When O on F's site in CaF2 (space group Fm-3m) is calculated with r2SCAN meta-GGA (remark: the spin is unsure), the local moment on the O atom (charge 0, in its PAW sphere) is 0.72 μB.